DFT results

fluorinated monoclinic ZrO2(001), with 7.5 bridging F per nm², after adsorbing 3.7 HF per nm², 1.07 nm² surface cell by r²SCAN+rVV10 (remark: from a provisional projection) -> mean ICOHP of the intact O–Zr back bonds before modification, for surface O bonded to 1 H of the added atoms -6.77 eV, average O-Zr back-bond ICOHP after surface modification (unbroken bonds, surface O with 1 added H) -4.42 eV